DFT results

Compound	Space group	lab value	Functional	Theoretical E_gap [eV]
GeS2	P-3c1	GeS2 (amorphous): optical gap = 3.07 eV (298 K, Tauc gap)	HSE06	1.52
Al6MgSi4C9	C2/c	-	HSEsol	2.04
Co3W2Ge	P63/mmc	-	PBEsol	0.00
Cd31CmPTe23S8	Cm	-	HSE06	1.51
Gd2RbCsO4	Pmmn	-	HSE06	4.69
Sr4As2Se	I-42d	-	r2SCAN	1.95
AsO2	Pna21	-	G0W0 with spin-orbit coupling	4.13
Hf16C15	R-3m	-	r2SCAN	0.00